Calculated properties

r2SCAN+rVV10 predicts that TiScAsP in P4/nmm has a density of 4.64 g/cm³, an energy above competing phases of 115 meV/atom, a cohesive energy of 5.29 eV/atom and a states at Fermi level of 0.45 per eV per atom. DFT (r2SCAN) gives TiScN2 in P4/nmm (slab: large) an adsorption energy of H by r2SCAN of 0.16 eV. B3LYP predicts that TlCu12Al11Te12S12 in P1 has an energy of formation of -0.75 eV per atom. DFT (r2SCAN) gives the (11-20) surface of HfZnN2 in P3m1 (remark: on (11−20), C next to Hf and Zn, H to N) an energy of CH4's fragments side by side in r2SCAN of -0.71 eV. DFT (r2SCAN) gives the (111) surface of Ba3Si6O12N2 in Cm a surface energy of 0.95 J/m². DFT (r2SCAN) gives Sn4Cu3Pt2Sb2 in P-3m1 an energy of formation of -0.20 eV per atom. DFT (r2SCAN) predicts that Ni3RhPt2 in P4/mmm has a density of 14.34 g/cm³, an energy above competing phases of 21 meV/atom, a cohesive energy of 5.20 eV/atom and a states at Fermi level of 0.94 per eV per atom. DFT (r2SCAN) predicts that Ga2FeMn in P4/mmm has a density of 7.74 g/cm³, an energy above competing phases of -2 meV/atom, a cohesive energy of 3.58 eV/atom and a states at Fermi level of 0.44 per eV per atom. DFT (r2SCAN) predicts that interstitial He in K2TiO3 in Cmce has a change of the cell's net moment with one He atom added of 0.00 μB. hybrid DFT (HSE06) predicts that CaLaBiHfO6 in R3 has a computed band gap of 4.27 eV. hybrid DFT (HSE06) predicts that InMg2BiO6 in R3 has a computed least direct gap of 3.19 eV, a density of 6.60 g/cm³ and an energy above competing phases of 26 meV/atom. hybrid DFT (HSE06) predicts that GeSiO4 in I-4 has a computed band gap of 6.80 eV. DFT (r2SCAN) predicts that the (001) surface of Pb2Cu2Nb3 in I4/mmm (slab: large) has an adsorption energy of H by r2SCAN of 0.73 eV. hybrid DFT (HSE06) gives GaVO4 (gallium vanadate) in P42/nmc a computed least direct gap of 4.21 eV. DFT (r2SCAN) gives YCaO2 in R-3m a volume of 16.7 Å³ per atom. DFT (r2SCAN) gives BaTi3O7 (barium trititanate) in P21/m a net moment of 0.00 μB per atom.